Calculated properties

crystal & case & functional & remark & harmonic wavenumber [cm-1] & harmonic wavenumber with D in place of H [cm-1] \\
\hline
α-cristobalite SiO2(101) with 4.9 single silanols per nm² & band of the O-H stretch of weakly hydrogen-bonded OH bonded to Si (the 2nd highest in wavenumber of 3 such; one mode per cell) at the reacting site after the step Hf-O-H* + HfCl4 → Hf-O-HfCl3* + HCl (earlier: HfCl4 binds at O-H and loses Cl as HCl, then H2O replaces the grafted group's Cl with OH, releasing HCl (three times)), 1.6 nm² cell & r²SCAN+rVV10 & such values missed their lab check in r2SCAN+rVV10; the product may have lower forms & 3698 & 2693 \\